DFT results

monoclinic ZrO2 (space group P21/c), C interstitial, total magnetization (μB): 0 for q = +2, 1 for q = +1 by DD-r²SCAN (remark: one charge is never the lowest (negative U); the host also self-traps holes; such barriers missed their lab check, and real ones can be far lower) -> classical barrier for hole capture at charge state +1 (configuration-coordinate diagram) 0.83 eV, nonradiative hole capture barrier in the Marcus approximation, charge state +1 before capture 1.04 eV
Si, Cd at a substitutional site, total magnetization (μB): 3 for q = +1, 2 for q = 0 by r2SCAN (remark: the spin is unsure; one charge would lose its carrier to a band; such barriers missed their lab check, and real ones can be far lower) -> classical barrier for hole capture at charge state 0 (configuration-coordinate diagram) 0.01 eV, nonradiative hole capture barrier in the Marcus approximation, charge state 0 before capture 0.01 eV
4H-SiC (space group P63mc), O on C's site next to interstitial H, on the hexagonal site of C, net spin 0 μB at charge +3 and 1 μB at charge +2 by HISS (remark: one charge is never the lowest (negative U); the pair isn't bound at some charges; one vibration describes it poorly; such barriers missed their lab check, and real ones can be far lower) -> classical barrier for hole capture at charge state +2 (configuration-coordinate diagram) 0.55 eV, nonradiative hole capture barrier in the Marcus approximation, charge state +2 before capture 0.16 eV
InGaZnO4 (space group P2/m), Sn-on-In substitution complexed with a N-on-O substitution, cation-ordered model, In site with 6 nearest-neighbour O averaging 2.19 Å, O site with 1 Ga and 3 In nearest neighbours averaging 2.15 Å, net spin moment 1 μB for charge +3 and 2 μB for charge +2, metastable structure for charge +2 by r2SCAN (remark: it has rearranged away from the named sites; one charge is never the lowest (negative U); the pair isn't bound at some charges; one vibration describes it poorly; from an extrapolated curve; such barriers missed their lab check, and real ones can be far lower) -> classical electron trapping barrier from configuration-coordinate potential energy curves, defect charge +3 before capture 0.27 eV, Marcus electron-capture barrier, q = +3 0.22 eV, nonradiative hole capture barrier in the Marcus approximation, charge state +2 before capture 0.07 eV
cubic ZnS, vanadium-on-Zn substitution, total magnetization (μB): 2 for q = +1, 3 for q = 0 by HSE06 (remark: from an extrapolated curve; such barriers missed their lab check, and real ones can be far lower) -> classical electron trapping barrier from configuration-coordinate potential energy curves, defect charge +1 before capture 0.65 eV
anatase TiO2 (space group I41/amd), N on O's site, net spin 2 μB at charge +3 and 1 μB at charge +2, in a metastable form at charge +3 by r2SCAN (remark: one charge is never the lowest (negative U); a lower electronic state was found; one vibration describes it poorly; such barriers missed their lab check, and real ones can be far lower) -> classical electron trapping barrier from configuration-coordinate potential energy curves, defect charge +3 before capture 0.10 eV
Si2N2O (space group Cmc21), Fe on Si's site, net spin 5 μB at charge -1 and 4 μB at charge -2 by r2SCAN (remark: such barriers missed their lab check, and real ones can be far lower) -> classical electron trapping barrier from configuration-coordinate potential energy curves, defect charge -1 before capture 0.17 eV, Marcus electron-capture barrier, q = -1 0.14 eV
low quartz (SiO2), F interstitial complexed with a N-on-O substitution, total magnetization (μB): 1 for q = +1, 0 for q = 0 by HISS (remark: such barriers missed their lab check, and real ones can be far lower) -> classical barrier for hole capture at charge state 0 (configuration-coordinate diagram) 0.10 eV, nonradiative hole capture barrier in the Marcus approximation, charge state 0 before capture 0.07 eV
monoclinic HfO2, H interstitial complexed with a Hf vacancy defect, total magnetization (μB): 1 for q = 0, 0 for q = -1 by r2SCAN (remark: such barriers missed their lab check, and real ones can be far lower) -> classical electron trapping barrier from configuration-coordinate potential energy curves, defect charge 0 before capture 1.37 eV
hexagonal La2O3 (space group P-3m1), Sb on La's site, net spin 1 μB at charge +1 and 0 μB at charge 0 by r2SCAN (remark: one charge is never the lowest (negative U); the host also self-traps holes; from an extrapolated curve; such barriers missed their lab check, and real ones can be far lower) -> classical barrier for hole capture at charge state 0 (configuration-coordinate diagram) 0.02 eV
α-Al2O3 (space group R-3c), In-on-Al substitution, total magnetization (μB): 0 for q = 0, 1 for q = -1 by HSE06 (remark: one charge is never the lowest (negative U); from an extrapolated curve; such barriers missed their lab check, and real ones can be far lower) -> classical electron trapping barrier from configuration-coordinate potential energy curves, defect charge 0 before capture 0.12 eV, Marcus electron-capture barrier, q = 0 0.13 eV
c-BN, Mn-on-B substitution, total magnetization (μB): 4 for q = 0, 5 for q = -1 by HSE06 (remark: such barriers missed their lab check, and real ones can be far lower) -> classical electron trapping barrier from configuration-coordinate potential energy curves, defect charge 0 before capture 2.02 eV, Marcus electron-capture barrier, q = 0 2.44 eV, nonradiative hole capture barrier in the Marcus approximation, charge state -1 before capture 2.34 eV
ordered Hf0.5Zr0.5O2 (space group Pc), H interstitial complexed with a Ta-on-Hf substitution, total spin moment of 1 μB in the +1 charge state and 0 μB in the 0 charge state, with a metastable structure in the +1 charge state by HSE06 (remark: one charge is never the lowest (negative U); a lower electronic state was found; one vibration describes it poorly; such barriers missed their lab check, and real ones can be far lower) -> classical electron trapping barrier from configuration-coordinate potential energy curves, defect charge +1 before capture 0.13 eV, Marcus electron-capture barrier, q = +1 0.00 eV
β-Si3N4, Tc-on-Si substitution, total spin moment of 1 μB in the -2 charge state and 0 μB in the -3 charge state, with a metastable structure in the -2 charge state by HSE06 (remark: one charge is never the lowest (negative U); such barriers missed their lab check, and real ones can be far lower) -> classical electron trapping barrier from configuration-coordinate potential energy curves, defect charge -2 before capture 0.96 eV, Marcus electron-capture barrier, q = -2 0.87 eV, nonradiative hole capture barrier in the Marcus approximation, charge state -3 before capture 2.25 eV
argutite (GeO2), Cu-on-Ge substitution, total magnetization (μB): 2 for q = -1, 1 for q = -2 by HSE06 (remark: such barriers missed their lab check, and real ones can be far lower) -> classical electron trapping barrier from configuration-coordinate potential energy curves, defect charge -1 before capture 0.05 eV, Marcus electron-capture barrier, q = -1 0.06 eV, classical barrier for hole capture at charge state -2 (configuration-coordinate diagram) 0.86 eV, nonradiative hole capture barrier in the Marcus approximation, charge state -2 before capture 0.75 eV
GaN, Ga vacancy defect complexed with an Al-on-Ga substitution, total magnetization (μB): 2 for q = -1, 1 for q = -2 by DD-r²SCAN (remark: from an extrapolated curve; such barriers missed their lab check, and real ones can be far lower) -> classical electron trapping barrier from configuration-coordinate potential energy curves, defect charge -1 before capture 0.36 eV, classical barrier for hole capture at charge state -2 (configuration-coordinate diagram) 1.30 eV